DFT results

r2SCAN+rVV10//rev-vdW-DF2 run on reaction Mo((CH3)3CNH)((CH3)3CN)(NH)* → Mo((CH3)3CN)2(NH)* + H* on Mo/N-terminated β-Mo2N(001) (remark: this method puts whole depositions too far uphill) finished: reaction energy (each species adsorbed separately) = -0.36 eV